DFT results

Q: What does HSE give for arsenic at the tantalum position (AsTa) in B-ditantalum pentoxide (remark: the host's gap is unsure)?
A: The ε(2−/0) − E_v is 3.03 eV and the E_c − ε(2−/0) is 1.73 eV.

Q: What does r²SCAN+rVV10 give for a surface O atom (bonded to H and 2 Al, and to Al of the adsorbate; 0.1 Å above the adsorbate-free surface's top heavy atom; one of 2 alike) beside the adsorbed product of the step O-H* + AlCl3 → O-AlCl2* + HCl on hydroxylated alpha-phase Al2O3 (0001) with 15.3 × 10¹⁴ bridging OH groups per cm² (surface coverage 0.73 nm⁻²) (remark: the product may have lower forms)?
A: The O–H bond length is 0.97 angstrom, the minimum bond distance r_min(O–Al) is 1.88 angstrom, the longest O–Al bond is 2.19 angstrom and the bond length between surface O and adsorbate Al is 1.92 angstrom.

Task: estimate the harmonic transition-state theory on r²SCAN+rVV10//rev-vdW-DF2 result for cyclo[CCCH(O)CHCH](ads) → CHCHCCCHO(ads) on Mo(321) (remark: the same calculation in rev-vdW-DF2 missed its lab check on barriers).
Answer: log10(k_f/s⁻¹) at 200 °C 9.2, log10(k_f/s⁻¹) at 300 °C 9.9, log10(k_f/s⁻¹) at 400 °C 10.4 and 300 °C reverse rate constant, log10(k/s⁻¹) 5.1

Task: estimate the DD-r²SCAN result for interstitial H in zinc-blende InP (space group F-43m) (net spin 1 μB at charge 0 and 0 μB at charge -1, in a metastable form at charge 0) (remark: one charge is never the lowest (negative U); such barriers missed their lab check, and real ones can be far lower).
Answer: classical thermal barrier for electron capture from the 1D configuration-coordinate model, starting charge state 0 0.14 eV, Marcus activation energy for electron capture by the defect in charge state 0 0.10 eV and E_b (Marcus), hole capture, q = -1 0.01 eV

Q: What does HSE06 on r²SCAN geometries give for a Zn atom (bonded to 4 O; 3.91 Å from the defect) at an O vacancy holding one H (charge -1; as H on metal; the missing O was bonded to 3 In and 1 Ga; nearest metals In at 1.6 Å, In at 1.8 Å, In at 2.2 Å, Zn at 3.5 Å and Ga at 3.6 Å) in InGaZnO4 in the amorphous phase (remark: such values missed their lab check; a learned potential made the glass; metals trap two of the electrons, and in HSE06 such forms are almost never as stable as charge +1)?
A: The nuclear quadrupole coupling constant C_Q of ⁶⁷Zn is 35.2 MHz.

Q: What does transition-state theory on optB88-vdW//r²SCAN+rVV10 give for MoO2Cl2 adsorbed on a full inhibitor layer of (dimethylamino)trimethylsilane (bound by SiMe3(NMe2) + H* → SiC3H9* + C2H7N; 0.7 per nm²) on methylated a-SiO2 slab modeling SiOCH, bearing 2.8 Si-CH3 groups and 1.4 OH groups per nm² (1.45 nm² supercell, gas pressure 10 Pa) (remark: not checked against measurements; one patch of a glass that a learned potential made; the slab may have a lower form; with estimated vibrations)?
A: The log10(equilibrium coverage) of the molecularly adsorbed species at 400 °C, as a fraction of sites and with reactions neglected is -8.7.

Task: estimate the transition-state theory on rev-vdW-DF2//r²SCAN+rVV10 (no better than guessing on published processes) result for the initial uptake of Mo(CO)6 after the inhibitor bis(dimethylamino)dimethylsilane (100 Pa; a full layer wherever it stays) on bare Mo(110) versus amorphous Si3N4 with 4.3 NH2 and 4.3 NH per nm² (at 10 Pa precursor) (remark: this method missed its lab check on sticking probabilities; first steps on ideal surfaces, not a film's selectivity; one patch of a glass that a learned potential made; the slab has a lower form; this approach missed its lab check on selectivity; uptake on Mo(110) is rough).
Answer: log10 of the relative uptake rate on Mo(110) versus Si3N4 at 150 °C 0.9, log10 of the relative uptake rate on Mo(110) versus Si3N4 at 250 °C 0.5 and log10 of the relative uptake rate on Mo(110) versus Si3N4 at 350 °C 0.2

Q: What does RPBE//rev-vdW-DF2 give for the reaction Pt(CH3)3Cp(g) + SiH4(g) → PtSi(s) + CpH(g) + 3/2 C2H4(g) + 3 H2(g) (remark: this method missed its lab check, putting depositions too far uphill)?
A: The ΔE_elec of reaction is -1.23 eV, the free energy of reaction, ΔG_r, at 200 °C and a partial pressure of 1 bar for each gas is -3.56 eV, the free energy of reaction, ΔG_r, at 300 °C and a partial pressure of 1 bar for each gas is -3.97 eV and the free energy of reaction, ΔG_r, at 400 °C and a partial pressure of 1 bar for each gas is -4.39 eV.